[r²SCAN+rVV10] adsorbed Mo monomer on a pseudomorphic Pt double layer on Ru(0001) (remark: this method missed its lab check on metal adatoms; probably depends on the cell's size; functionals disagree on its spin; the added element's arrangement is assumed; one such structure, met by chance): adsorption energy from the free atom, once it has entered or rearranged the surface = -4.870 eV
[ωB97M-V//ωB97X-D3(BJ)] ionizing electron–RhF2(OH) collision in the gas phase that yields the RhF2 cation, a neutral OH fragment and 2 free electrons (remark: not checked against measurements): thermochemical threshold energy at 0 K = 12.60 eV
[r²SCAN+rVV10] free-standing (011) slab of monoclinic (P21/c) HfO2 with 8 cation layers, surface peroxide formed by adding 1 O to each face of the 37 Å² cell (remark: not checked against measurements): mean bond length of O bound to 2 cations (at the surface) = 1.96 Å, mean Bader charge of O bound to 2 cations (at the surface) = -1.20 e, mean bond length of O bound to 3 cations (at the surface) = 2.09 Å, mean Bader charge of O bound to 3 cations (at the surface) = -1.31 e, mean bond length of peroxide O bound to 1 cation (at the surface) = 2.02 Å, mean Bader charge of peroxide O bound to 1 cation (at the surface) = -0.59 e
[r²SCAN+rVV10//rev-vdW-DF2] Al(Me-amd)(CH3)* → Al(Me-amd)* + CH3* on the Al/Co-terminated CoAl(110) surface, Me-amd: N,N'-dimethylacetamidinate (remark: this method puts whole depositions too far uphill; the slab's lower magnetic state isn't used): reaction energy (each species adsorbed separately) = -0.40 eV
[r²SCAN+rVV10] Si(001)-(2×1), bare except at the reaction site, reaction GeH2C4H9* → GeH2* + H* + CH2C(CH3)2(g) (β-hydride elimination; the group's β H atom goes to a surface Si atom that is three or more bonds from its site) at the two atoms of one dimer (Si-GeH2C4H9 and Si-H), 2.36 nm² supercell (remark: the saddle covers only part of the step): zero-point correction to the activation barrier (from the start of the path) = -0.11 eV
[hybrid DFT (HSE06)] V_N in the a-HfO2/TaN(001) stack (two TaN(001) electrodes, O excess of 4.8 nm⁻²), 4.4 angstrom beneath interface no. 1 within the electrode, bonding partners 6 Ta, 8.0×10¹³ per square centimetre (remark: one site in one model; only its sign was checked against measurements): shift of the electron barrier (positive if the effective work function rises) = -0.02 eV
[DFT-PBEsol] diffusion of the Al self-interstitial along the coincidence interface of NiAl(110) with Ru(0001), matched at 8:15 surface cells, rotated by 30°, Ru strained by -0.2% and -2.2% (remark: the same calculation in r2SCAN missed its lab check; an idealized interface; the defect's lowest form includes an antisite, and might come apart; may depend on the cell's width): migration barrier (along [001]) = 0.70 eV, migration barrier (along [1-10]) = 0.66 eV, migration barrier in the easiest direction minus the bulk's = 0.33 eV, migration barrier in the easiest direction minus the bulk's, plus the segregation energy = -2.70 eV
[r²SCAN with semicore states] amorphous ternary oxide containing indium and gallium in a mole ratio of 3 to 1, O atom (bonded to 4 In at 2.11 to 2.26 Å), pristine, quenched model 1 (remark: such values missed their lab check; a learned potential made the glass): quadrupole coupling C_Q of ¹⁷O = -2.76 MHz